Formula & Symmetry & Theory & Bader volume averaged over Ga sites [Å3] & Bader volume averaged over B sites [Å3] & Bader volume averaged over O sites [Å3] \\
\hline
GaBO$_{3}$ & Pnma, no. 62 & r2SCAN & 6.9 & 1.4 & 12.0 \\